cadmium metavanadate (CdV2O6) (space group Cmce); r²SCAN+rVV10; shear modulus μ 30.3 GPa; modulus of elasticity 73.4 GPa